First-principles data

| formula | symmetry | system | functional | remark | result |
|---|---|---|---|---|---|
| Ge | Fd-3m | Mn on Ge's site at the 90° Shockley partial, Burgers vector 1/6⟨112⟩, line along ⟨110⟩, glide plane (111), core structure: glide set, with the double-period reconstruction, one defect per 16.1 Å of line | r2SCAN | this method missed its lab check in Si | defect–dislocation binding energy at EF = EV + 0.02 eV, positive for attraction 0.87 eV; defect–dislocation binding energy at EF = EV + 0.24 eV, positive for attraction 0.98 eV |
| cubic W | #229 | magnesium replacing tungsten at the 71-degree mixed (1/2)⟨111⟩ dislocation, b = 1/2⟨111⟩, ξ ∥ ⟨111⟩, (110) glide plane, defect repeated periodically every 8.2 Å along the line | PBEsol | the same calculation in r2SCAN missed its lab check | defect–dislocation binding energy, positive for attraction 0.61 eV |
| SiC | F-43m | As on Si's site at the Si core of the 90° Shockley partial, Burgers vector 1/6⟨112⟩, line along ⟨110⟩, glide plane (111), core structure: glide set, with the double-period reconstruction, one defect per 12.3 Å of line | HSE06 on r2SCAN geometries | the same calculation in r2SCAN missed its lab check in Si | defect–dislocation binding energy at EF = EV + 0.64 eV, positive for attraction 0.86 eV; defect–dislocation binding energy at EF = EV + 2.23 eV, positive for attraction 0.86 eV |
| cubic GaSb | #216 | oxygen interstitial at the Sb-core 90-degree Shockley partial, Burgers vector 1/6⟨112⟩, line along ⟨110⟩, glide plane (111), core structure: glide set, with the double-period reconstruction, one defect per 17.3 Å of line | r2SCAN | this method missed its lab check in Si | binding energy to the dislocation in charge state 0 (positive = attractive) 0.70 eV |
| hexagonal AlN | #186 | substitutional H on the N site at a mixed-type threading dislocation with b = a + c, 1/3⟨11-23⟩(11̄00) slip system, dislocation line along [0001], lowest-energy core configuration found, 1 defect per 10.0 Å of dislocation length | r2SCAN | this method missed its lab check in Si; the core shifts or is rebuilt, so it depends on the defects' spacing; may not be converged with the cell's size | defect–dislocation binding energy at EF = EV + 0.9 eV, positive for attraction 3.61 eV; defect–dislocation binding energy at EF = EV + 3.58 eV, positive for attraction 4.81 eV |
| cubic InP | #216 | O substituting for P at an undissociated screw dislocation, Burgers vector 1/2⟨110⟩, line along ⟨110⟩, core structure: glide set, reconstructed with a double period, one defect per 16.7 Å of line | HSE06 on r2SCAN geometries | the same calculation in r2SCAN missed its lab check in Si | defect–dislocation binding energy at EF = EV + 0.55 eV, positive for attraction 1.40 eV; defect–dislocation binding energy at EF = EV + 1.25 eV, positive for attraction 1.97 eV |
| Fe | Im-3m | Ta on Fe's site at the 1/2⟨111⟩ screw dislocation, Burgers vector 1/2⟨111⟩, line along ⟨111⟩, one defect per 7.4 Å of line | RPBE | the same calculation in r2SCAN missed its lab check; functionals differ widely in iron | defect–dislocation binding energy, positive for attraction 0.07 eV |
| cubic GaAs | #216 | copper on the gallium sublattice at the Ga core of a vacancy-type Frank partial, 1/3⟨111⟩ partial dislocation, line along ⟨110⟩, fault in the (111) plane, core configuration of lowest energy found, periodic images of the defect 16.0 Å apart along the line | dielectric-dependent r2SCAN hybrid on r2SCAN geometries | the same calculation in r2SCAN missed its lab check in Si | binding energy to the dislocation (positive = attractive) for a mid-gap Fermi level, charge state 0 at the core and -2 in the bulk 0.92 eV |